DFT results

BaMgHg2Al2 (P-3m1) was studied in SevenNet-l3i5 (machine-learned potential), where its lowest optical phonon at the zone centre (negative if imaginary) equals 42.25 cm⁻¹.
Ti2MoAu (P4/mmm) was studied in PET-MAD-S 1.6 (machine-learned potential), where its lowest optical phonon at the zone centre (negative if imaginary) equals 114.7 cm⁻¹.
Within DFT-r2SCAN, Ga3Al5As4P4 (R3m) is found to have a lowest optical phonon at the zone centre (negative if imaginary) of 38.63 cm⁻¹, a mean lattice thermal conductivity at 300 K of 32.41 W/(m K), a lattice thermal conductivity across the c axis at 300 K of 39.84 W/(m K), a lattice thermal conductivity along the c axis at 300 K of 17.54 W/(m K) and a mean lattice thermal conductivity at 300 K with a single isotope of each element of 32.85 W/(m K).
lithium hafnium chloride (R-3) was studied in HSE06+D3, where its lowest optical phonon at the zone centre (negative if imaginary) equals 86.29 cm⁻¹.